DFT results

PET-OMAD-S (machine-learned potential) run on Hf5MoN6 (No. 187), neutral Hf vacancy (site 3 of 3), 48-site supercell, all Δμ = 0 relative to the elemental phases finished: defect formation energy = 2.76 eV